DFT results

With r2SCAN molecular dynamics, we obtain for the recoil ejection of GeCl from the surface of Si₀.₅Ge₀.₅(100)-(2×1) with one H on each dimer atom, then H replaced by Cl at 6.5 per nm² (kick along the outward normal to the group GeCl as a whole, which has 2 Ge-Ge and 1 Ge-Si bonds to the surface and whose Ge lies 2.05 Å below the highest atom, 1.22 nm² cell at 0 K, one trajectory after a recoil of 7.012 eV) a greatest force pulling the GeCl back of 3.82 eV/Å, a rise of the GeCl at the greatest force of 1.12 Å, an angle of its flight from the normal (as the GeCl comes clear) of 28 degrees, a kinetic energy of its lateral motion (as the GeCl comes clear) of 0.14 eV, a kinetic energy of its rotation and vibration (as the GeCl comes clear) of 0.14 eV and a kinetic energy of the slab (as the GeCl comes clear) of 0.83 eV.